First-principles data

* In$_{2}$GaSnSe$_{6}$ (C2/c, monoclinic): r²SCAN+rVV10 mean In Bader volume 19.4 Å^3, mean Ga Bader volume 15.0 Å^3, mean Sn Bader volume 22.5 Å^3, mean Se Bader volume 32.7 Å^3
* NaCeBrCl$_{4}$ (C2/m, monoclinic): r²SCAN+rVV10 mean Na Bader volume 9.9 Å^3, mean Ce Bader volume 18.4 Å^3, mean Br Bader volume 36.8 Å^3, mean Cl Bader volume 36.2 Å^3